At the hybrid DFT (HSE06) level, Zn on In's site in InGaZnO4 (P2/m) (Ga and Zn ordered in rows, charge +1, spin 1, on the In site with 6 O at a mean 2.19 Å, about Cs symmetry, nucleus: In with 6 O at 2.14 to 2.22 Å, 2.19 Å from the atom with the most spin, mean of 2 alike) (remark: the isotropic part lacks core polarization) shows an indium-115 isotropic HFC constant of -114 MHz and a ¹¹⁵In anisotropic HF coupling A_aniso (A∥ = A_iso + 2A_aniso) of -2.09 MHz.
At the DD-PBE0 on HSE06 geometries level, Ge on In's site next to N on O's site in bixbyite In2O3 (Ia-3) (charge +1, spin 1/2, on the In site with 6 O at a mean 2.18 Å, about C1 symmetry, nucleus: In with 5 O at 2.14 to 2.22 Å and 1 N at 2.21 Å, 2.21 Å from the atom with the most spin) (remark: this charge is never the stable one; the isotropic part lacks core polarization) shows an indium-115 isotropic HFC constant of -155 MHz and a ¹¹⁵In anisotropic HF coupling A_aniso (A∥ = A_iso + 2A_aniso) of -0.97 MHz.